monoclinic Sn4Au2Pd(010) surface (C2/m, No. 12), film thickness 8.3 Å | r²SCAN+SOC (remark: doubtful: it includes the strain energy of another functional's geometry) | surface energy σ: 0.85 J/m2
W2NiP3 (C2/m), (100) surface, 18.2 Å film | r²SCAN+SOC | surface energy σ: 1.97 J/m2
tetragonal NiCo2Fe3(110) surface (P4mm, No. 99), film thickness 3.5 Å | PBEsol | surface energy σ: 2.72 J/m2
SrMgSn (Pnma), (001) surface, 4.4 Å film | HSE06 (remark: doubtful: it includes the strain energy of another functional's geometry) | surface energy σ: 0.61 J/m2
tetragonal Ni5Pd2Fe(100) surface (I4/mmm, No. 139), film thickness 3.6 Å | EAM (force field) | surface energy σ: 1.73 J/m2
rhombohedral LaNa3Cl6(11-20) surface (R-3, No. 148), film thickness 10.5 Å | HSE12s (remark: doubtful: it includes the strain energy of another functional's geometry) | surface energy σ: 0.27 J/m2
monoclinic ordered Cd0.25Hg0.25Zn0.5Te(010) surface (Cm, No. 8), film thickness 6.6 Å | PBEsol | surface energy σ: 0.24 J/m2
orthorhombic magnesium orthogermanate (Mg2GeO4) (Pbam, No. 55), (010) face, film thickness 4.5 Å | r2SCAN (remark: doubtful: the reference from which the result counts may be unsound) | surface energy σ: 1.62 J/m2
trigonal ordered Mg0.25Cd0.5Zn0.25Se(11-20) surface (P3m1, No. 156), film thickness 4.2 Å | r2SCAN | surface energy σ: 0.32 J/m2
orthorhombic AuTa2(010) surface (Fmmm, No. 69), film thickness 10.6 Å | r2SCAN | surface energy σ: 2.27 J/m2
orthorhombic Zn2HgS3(010) surface (Fdd2, No. 43), film thickness 11.7 Å | r2SCAN | surface energy σ: 0.38 J/m2
tetragonal Ti2Ge(100) surface (P4/nmm, No. 129), film thickness 11.0 Å | MACE-MPA-0 (machine-learned potential) | surface energy σ: 1.92 J/m2